compound, symmetry, theory, remark, highest Γ-point phonon frequency [cm^-1]
SbSc₃Te₂, Immm, r²SCAN+rVV10, without LO-TO splitting, 225
magnesium tin silicide (Mg₄SnSi), R3̄m, DFT (r2SCAN), without LO-TO splitting, 282
As₂CaF₂Fe₂Sr, P4mm, DFT (r2SCAN), without LO-TO splitting, 318
strontium copper fluoride (Sr₂CuF₈), C2/m, DFT (r2SCAN), has imaginary modes; without LO-TO splitting, 661
neodymium rhenium oxide (Nd₃ReO₇), Cmcm, DFT (r2SCAN), has imaginary modes; without LO-TO splitting, 771
strontium zirconium oxide (Sr₂ZrO₄), Pbam, DFT (r2SCAN), without LO-TO splitting, 631
Na2[B(OH)4]Cl, P4/nmm, DFT (r2SCAN), without LO-TO splitting, 3694
magnesium palladium oxide (MgPdO₃), R3c, DFT (r2SCAN), without LO-TO splitting, 614
silver nickel vanadium sulfide (Ag₂NiVS₄), P4̄2m, r²SCAN+U, without LO-TO splitting, 422
calcite-type nickelous carbonate, -, r²SCAN+U, without LO-TO splitting, 1442
pyrite-type platinum diphosphide, -, DFT (r2SCAN), without LO-TO splitting, 508
tin iridium selenide (SnIrSe), P2₁/c, DFT (r2SCAN), without LO-TO splitting, 267